r2SCAN+D4 run on tetragonal GeAs finished: D_calc = 6.10 g/cm^3, E_hull (compound itself excluded from the hull) = 127 meV/atom, electronic density of states at the Fermi level N(EF) = 0.23 per eV per atom [expt.: density = 6.1 g/cm³ (tetragonal high-pressure phase (distorted NaCl), quenched, X-ray density)]